Simulation summary

compound	system	functional	remark	adsorption energy (negative if bound) [eV]
MoCl4 on the (321) surface of molybdenum precovered with 5.4 silicon atoms per nm²	slab area 1.11 × 10⁻¹⁴ cm² per cell	RPBE//rev-vdW-DF2	the same calculation in rev-vdW-DF2 missed its lab check on clean surfaces; it may split as it lands	-1.88